Simulation summary

HSE06 run on BaSr3Ca4Bi4S2 (Amm2) finished: energy of mixing ΔE_mix (reference states: Sr2Ca2Bi2S and Ba2Ca2Bi2S, both in space group I4/mmm) = 2.126 meV/atom